First-principles data

DFT-LDA run on Al2Ga2N3As (Cm) finished: DOS at E_F = 0.064 states/eV per atom
DFT (PBE) run on CdZnSSe (Pmm2, No. 25) finished: lattice parameter a = 4.075 Å, unit-cell parameter b = 4.123 Å, c-axis lattice parameter = 5.885 Å, ρ_calc = 4.850 g/cc, mean nearest-neighbour distance = 2.463 Å, minimum distance from S to its nearest neighbors = 2.399 Å
DFT (r2SCAN) run on MgCdHfGeO6 (R3, No. 146) finished: average volume per atom = 11 Å^3/atom
DFT (PBEsol) run on CoPt3Si4 (I4mm) finished: near-Fermi-level density of states (DOS, window half-width ≈ 0.2 eV) = 0.193 states/eV per atom
PET-MAD-S 1.6 (machine-learned potential) run on Hf4Al2CN (P-3m1, No. 164), +1.5% biaxial strain in the (0001) plane, other dimensions held finished: energy difference ΔE with respect to the unstrained lattice = 7.550 meV atom⁻¹, direction-averaged in-plane stress σ_ip (positive for tension) = 4.871 GPa
DFT (PBE) run on WC-type MoN (P-6m2) finished: ρ_calc = 8.995 g/cc, mean nearest-neighbour distance = 2.184 Å, lattice parameter a = 2.869 Å, c-axis lattice parameter = 2.848 Å, avg. NN distance at the Mo site (6 neighbors) = 2.184 Å; vs measured: a = 2.86, c = 2.8 Å (Bh (WC type)); MoN (hexagonal): density = 9.18 g/cm³ (theoretical (full) density)
PET-MAD-S 1.6 (machine-learned potential) run on ordered SnS1.75Se0.25 (R3m, No. 160) finished: average volume per atom = 24 Å^3/atom
SCAN run on Ti3PtSi4 (Pm, No. 6), -4.5% uniaxial strain along [001] finished: near-Fermi-level density of states (DOS, window half-width ≈ 0.2 eV) = 0.575 states/eV per atom